Simulation summary

According to MACE-MPA-0 (machine-learned potential), Fe5Co4Ni in P4/m has a shear modulus (Hill average) of 92.73 GPa, a Young's modulus (Hill average) of 240.8 GPa, an elastic constant C11 of 321.9 GPa, an elastic constant C12 of 108.2 GPa, an elastic constant C13 of 166.7 GPa and an elastic constant C33 of 266.8 GPa.

At the SevenNet-l3i5 (machine-learned potential) level, YGaCO in P63mc shows a shear modulus (Hill average) of 71.83 GPa, a Young's modulus (Hill average) of 186.7 GPa, an elastic constant C11 of 252.9 GPa, an elastic constant C12 of 110.1 GPa, an elastic constant C13 of 105.7 GPa and an elastic constant C33 of 246.9 GPa.